[transition-state theory on HSE06-D3(BJ)//r2SCAN+rVV10] amorphous SiO2 with 4.1×10¹⁴ F atoms/cm², etch step (*O)SiF3 + Cl2(g) → *OCl + SiClF3(g) (Cl2 breaking the last Si-O back bond; once the site has reacted with 2 HF), site with one Si atom initially bonded to three F (1.56, 1.57, 1.57 Å) and one O (1.60 Å), 1.45 nm² surface cell (remark: r2SCAN+rVV10 missed its lab check on barriers; a lower path may exist; one patch of a glass that a learned potential made; one site of one small amorphous model; the surface is metastable, as it has a lower form): log10 of the rate of crossing the barrier in s⁻¹ (from the gas at 1 Torr, per free site, 25 °C) = -51.0, log10 of the rate of crossing the barrier in s⁻¹ (from the gas at 1 Torr, per free site, 250 °C) = -28.3, log10 of the rate of crossing the barrier in s⁻¹ (from the gas at 1 Torr, per free site, 600 °C) = -16.2, log10 of the rate constant of crossing the barrier in s⁻¹ (from the adsorbed state, 25 °C) = -44.5, log10 of the rate constant of crossing the barrier in s⁻¹ (from the adsorbed state, 250 °C) = -20.7
[transition-state theory on HSE06-D3(BJ)//r2SCAN+rVV10] Si(111) capped by a monolayer of Cl, one on each topmost Si, etch step Cl(g) → Cl (on the site's own Si), with the surface's Si-Si and Si-Si (the named bond) parted, and Si-Cl formed (the first reaction of Cl• near the Si-Si back bond of (*Si)2SiCl2; once the site has reacted with 1 Cl2), 1.15 nm^2 surface supercell (remark: this method missed its lab check on barriers; an adsorbed atom starts beneath the surface; another bond may react more easily; includes the strain of a crowded layer; semilocal DFT tends to lower or remove radicals' barriers; without the halogen atom's spin-orbit coupling): log10 of the rate of crossing the barrier in s⁻¹ (from the gas at 1 Torr, per free site, 25 °C) = 1.4, log10 of the rate of crossing the barrier in s⁻¹ (from the gas at 1 Torr, per free site, 250 °C) = 2.6, log10 of the rate of crossing the barrier in s⁻¹ (from the gas at 1 Torr, per free site, 600 °C) = 3.2
[transition-state theory on rev-vdW-DF2//r2SCAN+rVV10] hydrogen-terminated Ge(001)-2×1 surface, reaction Ga(CH3)3(g) + H* → Ga(CH3)2* + CH4(g) (exchange with a surface group; the two bonds swap partners) at a surface Ge atom, periodic surface cell, 2.56 nm² (remark: not checked against measurements): log10 of the rate of crossing the barrier in s⁻¹ (from the gas at 1 Torr, per free site, 300 °C) = -3.2, log10 of the rate of crossing the barrier in s⁻¹ (from the gas at 1 Torr, per free site, 400 °C) = -2.6, log10 of the rate of crossing the barrier in s⁻¹ (from the gas at 1 Torr, per free site, 500 °C) = -2.1, log10 of the rate constant of crossing the barrier in s⁻¹ (from the adsorbed state, 300 °C) = 4.9, log10 of the rate constant of crossing the barrier in s⁻¹ (from the adsorbed state, 400 °C) = 5.9, log10 of the rate constant of crossing the barrier in s⁻¹ (from the adsorbed state, 500 °C) = 6.7
[transition-state theory on r2SCAN+rVV10] clean Si(001)-2×1, reaction PH3(g) → PH2* + H* (dissociative adsorption) at neighbouring atoms of two dimers in one row (bare Ge and bare Ge), 2.36 nm² cell (remark: this method missed its lab check on barriers; a state with two lone dangling bonds may have a lower, spin-polarized form): log10 of the rate of crossing the barrier in s⁻¹ (from the gas at 1 Torr, per free site, 600 °C) = 4.7, log10 of the rate of crossing the barrier in s⁻¹ (from the gas at 1 Torr, per free site, 800 °C) = 4.4, log10 of the rate of crossing the barrier in s⁻¹ (from the gas at 1 Torr, per free site, 1000 °C) = 4.1
[transition-state theory on RPBE//r2SCAN+rVV10] β-Si3N4(0001) surface with 6.0 NH2/nm² and 6.0 NH/nm², reaction N-SiH2(NH2)* + NH3 → N-SiH(NH2)2* + H2 (co-reactant's ligand exchange; following N-H* + SiH2(NEt2)2 → N-SiH2(NEt2)* + HNEt2 and then N-SiH2(NEt2)* + NH3 → N-SiH2(NH2)* + HNEt2; the grafted Si is bonded to one NH of the surface), slab area 1.50 nm² per cell (remark: r2SCAN+rVV10 missed its lab check on barriers): log10 of the rate of crossing the barrier in s⁻¹ (from the gas at 1 Torr, per free site, 100 °C) = -19.1, log10 of the rate of crossing the barrier in s⁻¹ (from the gas at 1 Torr, per free site, 200 °C) = -14.8, log10 of the rate of crossing the barrier in s⁻¹ (from the gas at 1 Torr, per free site, 300 °C) = -11.9, log10 of the rate of crossing the barrier in s⁻¹ (from the gas at 1 Torr, per free site, 400 °C) = -9.9